First-principles data

(110) tetragonal Ag<sub>2</sub>YBa surface (P4/mmm), t<sub>film</sub> = 5.3 Å | DFT (r2SCAN) | average nearest-neighbor distance ⟨d<sub>NN</sub>⟩ 3.031 Å | film thickness measured between the outermost atomic centers 3.229 Å | shortest interatomic contact 2.847 Å